Simulation summary

compound & symmetry & method & modulus of rigidity [GPa] & Young's modulus [GPa] & observed \\
\hline
orthorhombic trithallium phosphate & Imm2, #44 & r²SCAN+rVV10 & 9.5 & 26.4 & - \\
cubic CRu$_{3}$Ta & Pm-3m, #221 & GGA-PBEsol & 165 & 422 & - \\
orthorhombic InPb$_{2}$Yb$_{2}$ & Cmmm, #65 & r²SCAN & 22 & 57 & - \\
triclinic H$_{3}$KSe$_{10}$Si$_{4}$ & P-1, #2 & r²SCAN+rVV10 & 6.2 & 15.6 & - \\
ThOs4P12 & Im-3 & r²SCAN & 139 & 335 & - \\
monoclinic sodium tellurate(IV) & Cc, #9 & r²SCAN & 17.2 & 44.3 & - \\
KCl3 & P21/c & r²SCAN+rVV10 & 5.8 & 15.1 & - \\
trigonal La$_{4}$O$_{15}$SrTi$_{4}$ & P321, #150 & r²SCAN & 73 & 192 & - \\
dolomite CaMg(CO3)2 & R-3 & r²SCAN & 48 & 123 & shear modulus = 45 GPa (dolomite, isotropic polycrystal average), Young's modulus = 116.6 GPa (dolomite) \\
rhombohedral silver thioaluminate & R-3m, #166 & r²SCAN+rVV10 & 21.2 & 58.4 & - \\
tetragonal molybdenum iron boride & P4/mbm, #127 & r²SCAN & 186.5 & 460 & - \\
orthorhombic Al$_{5}$B$_{4}$Mo$_{4}$Ni$_{3}$ & Pmm2, #25 & r²SCAN & 120.4 & 303 & - \\
monoclinic Na$_{2}$O$_{4}$TlY & P2/m, #10 & r²SCAN & 48 & 123 & - \\
monoclinic neodymium orthoantimonate & P2$_{1}$/c, #14 & r²SCAN & 38 & 105 & - \\
tetragonal CdInNa$_{2}$Pd$_{4}$ & P4/mmm, #123 & r²SCAN & 32 & 87 & - \\
orthorhombic CCr$_{3}$Ge & Cmcm, #63 & GGA-PBEsol & 113 & 289 & - \\
rhombohedral K$_{2}$O$_{11}$Ta$_{4}$ & R-3c, #167 & r²SCAN & 51.6 & 142 & - \\
cubic BeNiRuSi & F-43m, #216 & r²SCAN & 101 & 265 & - \\
orthorhombic CsO$_{6}$ScSn$_{2}$ & Immm, #71 & r²SCAN+rVV10 & 29.8 & 77.7 & - \\
rhombohedral N$_{4}$SrZr$_{3}$ & R-3m, #166 & r²SCAN & 140.9 & 344 & - \\
tetragonal AlSi$_{3}$Sr & I4mm, #107 & r²SCAN & 26 & 70 & - \\
pyrite-type cadmium peroxide & - & r²SCAN & 39 & 107 & - \\
tetragonal BeF$_{4}$Mg & I4$_{1}$/a, #88 & r²SCAN & 41.5 & 109 & - \\
trigonal F$_{18}$Si$_{2}$Tl$_{6}$Zr & P-31m, #162 & r²SCAN & 10 & 27 & - \\
KN3 & Pnnm & r²SCAN+rVV10 & 3.4 & 9.8 & - \\
RbKO & F-43m & r²SCAN+rVV10 & 11.4 & 30.6 & - \\
cubic CaDyS$_{2}$ & Fd-3m, #227 & GGA-PBEsol & 53 & 130 & - \\
BaMoOsP2 & I-4m2 & r²SCAN & 32 & 85 & - \\
tetragonal HfMgN$_{2}$ & I4$_{1}$/amd, #141 & r²SCAN & 158 & 377 & - \\
tetragonal B$_{4}$Ni$_{4}$Y & P4$_{2}$/nmc, #137 & r²SCAN & 67.3 & 183 & - \\
NdTaO4 & P21/c & r²SCAN & 50 & 136 & - \\
orthorhombic CaHgO$_{6}$Sn$_{2}$ & Pmn2$_{1}$, #31 & r²SCAN & 80 & 208 & - \\